Calculated properties

| crystal | symmetry | system | method | remark | result |
|---|---|---|---|---|---|
| SnMoO₄ | I4₁md, #109 | - | r2SCAN+D3(BJ) | not the ground state | mean density of states in a window of roughly ±0.4 eV centred on E_F 0.158 states/eV per atom; degree of spin polarisation around E_F 99.38 %; largest local magnetic moment (spin contribution) 1.317 Bohr magnetons |
| Pb₄SnSe₃TeS | Pm, #6 | - | DFT-PBEsol | - | average bond length from Te to its 6 closest atoms 3.137 angstrom; average bond length from S to its 6 closest atoms 3.044 angstrom |
| Ti2MnPt2CuAl2 | P-4m2 | neutral Cu vacancy, 32-atom cell | DFT-HSE06 | - | mean density of states in a window of roughly ±0.4 eV centred on E_F 0.198 states/eV per atom |
| RuRh₂ (112̄0) surface | P3̄m1, #164 | 4.0 Å film | optB86b-vdW | doubtful: it includes the strain energy of another functional's geometry | specific surface energy 2.96 J/m^2 |
| LuBiO₃ | Pnma, #62 | - | HSE12 | - | computed maximum bandgap in the neighbourhood of the Fermi energy 4.354 eV; computed gap between the highest occupied and lowest unoccupied levels 4.354 eV |
| In₃Sn | P4/mmm, #123 | neutral In vacancy defect (v(In)) (site 1 of 2), 32-atom cell | DFT-PBEsol | doubtful | mean density of states in a window of roughly ±0.4 eV centred on E_F 0.485 states/eV per atom |
| Ag₅PdAl₉ | R3, #146 | - | DFT-r2SCAN | - | density ρ 5.692 g cm⁻³; average nearest-neighbor distance 2.552 angstrom; lattice parameter along the a axis 7.517 angstrom; length of lattice vector c 15.89 angstrom; average bond length from Ag to its 11 closest atoms 2.787 angstrom; average bond length from Pd to its 11 closest atoms 2.735 angstrom |
| Sn6Si3Ge | Imm2 | - | optB86b-vdW | - | computed energy band gap 0.00 eV |